a free-standing (110) film of 8 cation layers cut from polar orthorhombic (Pca21) ZrO2, polar axis c, with 2 H2O taken up on each face per 37 Å² cell by one-shot HSE06 on r²SCAN+rVV10 orbitals and geometries (remark: not checked against measurements) -> total energy referenced to the bulk monoclinic (P21/c) crystal and isolated H$_2$O molecules at T = 0 K 81.7 meV per cation, ΔE$_{bulk}$ of the parent phase relative to the m-phase (P21/c) 62.4 meV per cation
m-HfO$_2$ (101) slab in vacuum (P21/c, 8 cation layers), surface loading of 2 H$_2$O for every 41 Å² of each face by r²SCAN on r²SCAN+rVV10 geometries (remark: not checked against measurements) -> total energy referenced to the bulk monoclinic (P21/c) crystal and isolated H$_2$O molecules at T = 0 K 105.9 meV per cation